Simulation summary

AuBr (space group Fddd, no. 70), Br-site Se, under +2% of biaxial strain in the (110) plane, 1 in 16 by DFT (r2SCAN) (remark: doubtful: it includes the strain energy of another functional's geometry) -> energy of substitution 0.89 eV
SiO$_{2}$ (space group I4$_{1}$/amd, no. 141), Si-site Ag, 1 in 10 by SevenNet-0+D3(BJ) (machine-learned potential) -> energy of substitution 11.53 eV
In$_{3}$PAs$_{2}$ (space group Pmm2, no. 25), P-site S, 1 in 4 by DFT (r2SCAN) (remark: doubtful) -> energy of substitution -0.01 eV
Cu$_{3}$Sn (space group P6$_{3}$/mmc, no. 194), Sn-site Zn, 1 in 6 by PET-OMat-S (machine-learned potential) -> energy of substitution -0.13 eV
H$_{4}$NF (space group P6$_{3}$mc, no. 186), N-site Si, 1 in 6 by WC -> energy of substitution 6.99 eV
SnPbS$_{2}$ (space group P4/mmm, no. 123), Pb-site Ga, 1 in 8 by DFT (r2SCAN) (remark: doubtful) -> energy of substitution 0.99 eV
rocksalt NaBr (space group Fm$\bar{3}$m, no. 225), Na-site Hg, 1 in 16 by DFT-PBEsol -> energy of substitution 3.31 eV
paraelectric SbSI (space group Pnma, no. 62), Sb-site Ge, 1 in 8 by SevenNet-l3i5+D3(BJ) (machine-learned potential) -> energy of substitution 0.33 eV
TeS$_{3}$ (space group Im$\bar{3}$m, no. 229), Te-site I, 1 in 8 by DFT (LDA) -> energy of substitution 0.19 eV
Janus PtSSe, S-site Cl, 1 in 9 by optB88-vdW (remark: doubtful: it includes the strain energy of another functional's geometry) -> energy of substitution 0.29 eV
type-VIII clathrate Si, substitutional Al dopant (site 2 of 4), 1 in 46 by PET-OMat-S (machine-learned potential) -> energy of substitution 0.70 eV
GaAl$_{3}$N$_{4}$ (space group Pm, no. 6), Al-site Sc (site 2 of 6), 1 in 12 by PET-OMAD-S (machine-learned potential) -> energy of substitution 0.00 eV
PtHg$_{4}$ (space group Im$\bar{3}$m, no. 229), Pt-site Ni, 1 in 5 by DFT (r2SCAN) (remark: doubtful: it includes the strain energy of another functional's geometry) -> energy of substitution 0.72 eV
TiTaC$_{2}$ (space group R$\bar{3}$m, no. 166), C-site P, 1 in 14 by DFT-PBEsol -> energy of substitution 1.38 eV
GeC$_{3}$O$_{8}$ (space group C2, no. 5), C-site Sb (site 2 of 2), 1 in 6 by DFT (r2SCAN) (remark: doubtful: it includes the strain energy of another functional's geometry) -> energy of substitution -0.70 eV
Al$_{2}$NP (space group R3m, no. 160), P-site Te, 1 in 7 by DFT-PBE -> energy of substitution 1.98 eV
tetragonal YC2 (space group I4/mmm), Zr substituting for Y, 1 in 8 by DFT (LDA) (remark: doubtful: it includes the strain energy of another functional's geometry) -> energy of substitution 0.55 eV
MoSeTe (space group P$\bar{6}$m2, no. 187), Mo-site Bi (next to 6 Te), 1 in 8 by DFT-PBE (remark: doubtful: it includes the strain energy of another functional's geometry) -> energy of substitution 3.67 eV
SiGe$_{3}$O$_{8}$ (space group C2, no. 5), Si-site Al, 1 in 4 by MACE-MPA-0 (machine-learned potential) -> energy of substitution 1.15 eV
ferroelectric LiTaO3 (space group R3c), Pb substituting for Li, 1 in 8 by DFT-PBEsol -> energy of substitution 4.60 eV
W2C (space group P-31m), N substituting for C (site 1 of 2), 1 in 9 by PET-MAD-S 1.6 (machine-learned potential) -> energy of substitution -0.34 eV
alpha-Ti (space group P63/mmc), Sc substituting for Ti, 1 in 36 by optB88-vdW (remark: doubtful: it includes the strain energy of another functional's geometry) -> energy of substitution 0.19 eV
LiPt$_{2}$Sn (space group P6$_{3}$/mmc, no. 194), Li-site Zn, 1 in 8 by DFT-PBEsol (remark: doubtful: it includes the strain energy of another functional's geometry) -> energy of substitution 0.39 eV
WMoSe$_{2}$Te$_{2}$ (space group P3m1, no. 156), W-site Cr, 1 in 4 by rev-vdW-DF2 (remark: doubtful) -> energy of substitution 0.20 eV